free h-BN monolayer in vacuum, recoil ejection of B from the surface, kick 25° from the outward normal at a random open azimuth to the outermost B, which has 3 B-N bonds to the surface, 4.06 nm² cell at 0 K, single trajectory after a 21.0 eV recoil
functional: r2SCAN molecular dynamics
restoring force on the boron atom at t = 3.34 fs: 7.40 eV/Å
restoring force on the boron atom at t = 6.62 fs: 7.95 eV/Å
restoring force on the boron atom at t = 10.61 fs: 6.98 eV/Å
restoring force on the boron atom at t = 15.41 fs: 3.33 eV/Å
restoring force on the boron atom at t = 20.91 fs: 3.05 eV/Å
restoring force on the boron atom at t = 28.61 fs: 2.25 eV/Å